Calculated properties

Calculations on the (010) facet of Ba2Se3 (Cmc21, orthorhombic) (17.6 Å film) with DFT (r2SCAN) yield a CBM depth below vacuum of 2.43 eV. With hybrid DFT (HSE06), we obtain for the (110) facet of Ti2Ni2AlBi (I-42d, tetragonal) (10.3 Å film) a CBM depth below vacuum of 3.80 eV. Calculations on the (100) facet of MgAc2O4 (I4/mmm, tetragonal) (9.8 Å film) with HISS yield a CBM depth below vacuum of 1.33 eV. With DFT (r2SCAN), we obtain for the (11-20) facet of Th2N2S (P-3m1, trigonal) (8.0 Å film) a CBM depth below vacuum of 1.88 eV. Calculations on the (110) facet of FrPbSb (C2/m, monoclinic) (8.6 Å film) with hybrid DFT (HSE06) yield a CBM depth below vacuum of 2.90 eV. With DFT (r2SCAN), we obtain for a neutral v_Se center (3-fold site) in a sheet of Mg2Al2S2Se3 (36-atom cell) a CBM depth below vacuum of 4.43 eV. With hybrid DFT (HSE06), we obtain for a (001)-oriented film of CaPtH4 (about 10 Å thick (on the ordered crystal's own axes)) a CBM depth below vacuum of 4.31 eV. Calculations on a sheet of Hf2SSe3 (P2/m) (1 layer) with rVV10 yield a CBM depth below vacuum of 5.14 eV. With HSEsol, we obtain for a freestanding sheet of Ca2MnI6 a CBM depth below vacuum of 2.88 eV. Calculations on a freestanding sheet of GeBiSbTe4 (C2/m, monoclinic) (1 layer) with DFT (LDA) yield a CBM depth below vacuum of 4.32 eV. Calculations on the (100) facet of AgCd2AlS4 (I-42m, tetragonal) (14.3 Å film) with DFT (LDA) yield a CBM depth below vacuum of 5.34 eV. With DFT (r2SCAN), we obtain for the (010) facet of MgHgS2 (Cm, monoclinic) (4.1 Å film) a CBM depth below vacuum of 3.83 eV.